First-principles data

Ni at the Σ19 (116)[1-10] STGB in bcc Mo, solute coverage of one atom per 0.61 nm² by RPBE (remark: the same calculation in r2SCAN missed its lab check) => segregation energy at the most stable site, relative to a substitutional site in bulk Mo (negative = favorable segregation) -1.51 eV
Si at the Mo/TiN coincidence phase boundary, (110) plane of Mo against the Ti-terminated (111) plane of TiN, areal solute density 1/0.98 nm⁻², commensurate 14:13 surface cells, θ = 0.8°, ε(TiN) = 0.2%, -2.7% by DFT-r2SCAN (remark: not checked against measurements; an idealized interface, with no sites tried inside the TiN) => segregation energy at the most stable site, relative to a substitutional site in bulk Mo (negative = favorable segregation) -0.45 eV